Calculated properties

r2SCAN predicts that GaAl3Sb2As2 (space group Pm) (+2% uniaxial strain along [010], other dimensions held) has a lowest optical phonon frequency at Γ (imaginary shown as negative) of 57.60 1/cm.

MACE-MPA-0 (machine-learned potential) gives B2 TiRu (space group Pm-3m) (+3.6% biaxial strain in the (111) plane) a lowest optical phonon frequency at Γ (imaginary shown as negative) of 176.0 1/cm.

PBE gives tetragonal RbMg2AsSe (space group I-4m2, #119) a lowest optical phonon frequency at Γ (imaginary shown as negative) of 32.91 1/cm.

r2SCAN predicts that an atomically thin sheet of SnSSe has a lowest optical phonon frequency at Γ (imaginary shown as negative) of 136.9 1/cm.

SevenNet-l3i5 (machine-learned potential) predicts that SrFCl (space group P63/mmc) (on the lattice of SrFBr) has a lowest optical phonon frequency at Γ (imaginary shown as negative) of -36.19 1/cm.

PET-OMat-S (machine-learned potential) predicts that fluorite-type CoSi2 (space group Fm-3m, #225) has a lowest optical phonon frequency at Γ (imaginary shown as negative) of 319.4 1/cm.

PBEsol predicts that SnSiC2 (space group R3m) (+2.4% biaxial strain in the (0001) plane, other dimensions held) has a lowest optical phonon frequency at Γ (imaginary shown as negative) of 168.7 1/cm.

PET-OMat-S (machine-learned potential) predicts that orthorhombic Au4In7Bi (space group Amm2, #38) has a lowest optical phonon frequency at Γ (imaginary shown as negative) of 28.73 1/cm.

PBE predicts that cubic FeCo3 (space group Pm-3m, #221) has a lowest optical phonon frequency at Γ (imaginary shown as negative) of 189.3 1/cm.

PET-MAD-S 1.6 (machine-learned potential) predicts that trigonal SnSi5 (space group P3m1, #156) has a lowest optical phonon frequency at Γ (imaginary shown as negative) of 69.01 1/cm.

PBE+D3(BJ) gives hexagonal MoNbS4 (space group P-6m2, #187) (+1.2% biaxial strain in the (0001) plane) a lowest optical phonon frequency at Γ (imaginary shown as negative) of 28.40 1/cm.

SevenNet-0 (machine-learned potential) predicts that rhombohedral AgGaSn2O6 (space group R3, #146) has a lowest optical phonon frequency at Γ (imaginary shown as negative) of 61.67 1/cm.

LDA gives CdI2-type RhTe2 a lowest optical phonon frequency at Γ (imaginary shown as negative) of 120.7 1/cm.

PBE predicts that rhombohedral RbYS2 (space group R-3m, #166) (+1% biaxial strain in the (11-20) plane) has a lowest optical phonon frequency at Γ (imaginary shown as negative) of 68.10 1/cm.

MACE-MPA-0 (machine-learned potential) predicts that In3Al3N2Sb4 (space group P3m1) has a lowest optical phonon frequency at Γ (imaginary shown as negative) of -54.89 1/cm.

LDA predicts that trigonal Zn2NCl (space group P3m1, #156) has a lowest optical phonon frequency at Γ (imaginary shown as negative) of 70.67 1/cm.

PET-OMat-S (machine-learned potential) gives tetragonal BaTiO3 (-1% biaxial strain in the (001) plane) a lowest optical phonon frequency at Γ (imaginary shown as negative) of -27.05 1/cm.

PET-OMAD-S (machine-learned potential) predicts that orthorhombic Na6SiTe (space group Pmmm, #47) has a lowest optical phonon frequency at Γ (imaginary shown as negative) of -57.99 1/cm.

PBEsol predicts that an atomically thin sheet of IrO2 (+1% biaxial strain in its plane) has a lowest optical phonon frequency at Γ (imaginary shown as negative) of 394.3 1/cm.

LDA predicts that hexagonal WS2 (space group P63/mmc, #194) (-1% uniaxial strain along [11-20]) has a lowest optical phonon frequency at Γ (imaginary shown as negative) of 32.08 1/cm.

PBE gives an atomically thin sheet of GaN a lowest optical phonon frequency at Γ (imaginary shown as negative) of 284.8 1/cm.

PBE gives monoclinic PtNiCu2 (space group C2/m, #12) (at 1.5 GPa) a lowest optical phonon frequency at Γ (imaginary shown as negative) of 107.8 1/cm.

PET-MAD-S 1.6 (machine-learned potential) gives monoclinic Y2ScGaN4 (space group P2/m, #10) a lowest optical phonon frequency at Γ (imaginary shown as negative) of -88.58 1/cm.

Stillinger-Weber (force field) gives Hg2Zn5STe6 (space group R3m) a lowest optical phonon frequency at Γ (imaginary shown as negative) of 21.55 1/cm.

PET-OMat-S (machine-learned potential) gives monoclinic YSc2N3 (space group P21/m, #11) a lowest optical phonon frequency at Γ (imaginary shown as negative) of 136.5 1/cm.

r2SCAN predicts that tetragonal RuMg (space group P4/mmm, #123) has a lowest optical phonon frequency at Γ (imaginary shown as negative) of 203.3 1/cm.

LDA gives CuO (space group P42/mmc) (+1.5% biaxial strain in the (001) plane, other dimensions held) a lowest optical phonon frequency at Γ (imaginary shown as negative) of 183.5 1/cm.

MACE-MPA-0 (machine-learned potential) predicts that cubic MgAuAl (space group F-43m, #216) has a lowest optical phonon frequency at Γ (imaginary shown as negative) of 175.6 1/cm.

PBEsol gives K4Ag2AsBi (space group Amm2) (+3% biaxial strain in the (001) plane, other dimensions held) a lowest optical phonon frequency at Γ (imaginary shown as negative) of 44.82 1/cm.

PBEsol gives GeSi3O8 (space group Cmmm) (+1.6% biaxial strain in the (001) plane, other dimensions held) a lowest optical phonon frequency at Γ (imaginary shown as negative) of 210.3 1/cm, an average electronic part of the relative permittivity of 3.724 and a long-wavelength refractive index n∞ averaged over polarisation directions of 1.930.

EAM (force field) gives Co2Ni2Cu (space group R3m) a lowest optical phonon frequency at Γ (imaginary shown as negative) of 78.67 1/cm.

MACE-MPA-0 (machine-learned potential) predicts that cubic Pb2NbSnO6 (space group Fm-3m, #225) has a lowest optical phonon frequency at Γ (imaginary shown as negative) of -164.5 1/cm.